DFT results

* MgB4O7 (R-3): r2SCAN+rVV10 volume 8.9 Å³/atom
* LiGeBr3 (R3c): r2SCAN meta-GGA volume 29.3 Å³/atom
* ScIrH (Pmma): r2SCAN meta-GGA volume 12.0 Å³/atom
* Sn4P3S (Pm-3m): r2SCAN meta-GGA volume 22.1 Å³/atom